Calculated properties

KNiPS4 (P42/mnm) (+2% biaxial strain in the (001) plane) was studied in TPSS, where its mean electron effective mass equals 1.22 m_e.
AgInCl4 (R-3m) was studied in PET-OMat-S+D3(BJ) (machine-learned potential), where its formation energy equals -0.95 eV/atom.
VWS4 (P-6m2) was studied in PBE+D3(BJ), where its density of states within about 0.2 eV of the Fermi level equals 0.295 states/eV per atom, its spin polarisation near the Fermi level equals -38.44 % and its largest spin moment on one atom equals 0.682 μB.
Na4SrSe2F2 (P4/mmm) was studied in PBE+D3(BJ) (remark: doubtful), where its hole mass (harmonic mean over directions) equals 1.370 m_e.